First-principles data

vdW-DF2 run on ZrHf5N6 (space group P2/m), neutral Hf vacancy (VHf) (site 3 of 3), 24 atoms per supercell finished: electronic DOS in a window of about ±0.4 eV centered on the Fermi energy = 0.254 states/eV per atom
r²SCAN run on La3Te2S (space group I4/mmm) finished: electronic DOS in a window of about ±0.4 eV centered on the Fermi energy = 0.559 states/eV per atom, G_Hill = 29.41 GPa, VRH-averaged elastic modulus E = 75.94 GPa, C11 = 98.95 GPa, C12 = 61.90 GPa, C13 = 27.66 GPa